Calculated properties

1. V_O + 2 N (replacing 2 O beside the vacancy) near the a-InGaZnO4/a-SiO2 interface (model no. 2), 3.2 angstroms inside the InGaZnO4 (amorphous) from interface 1: HISS (remark: one site in one model; a metastable level in HSE06; the glass itself may hold the carrier; involves a charge at which two N have bonded as N2 or its anion; a nearby site is lower; a lower state of another sort isn't counted; the defect moves or rebonds away from this site; includes a wider rearrangement of the stack; an unsure charge correction; the same calculation in HSE06 missed its lab check) ε(+5/+4) − E_VBM, a-InGaZnO4 2.83 eV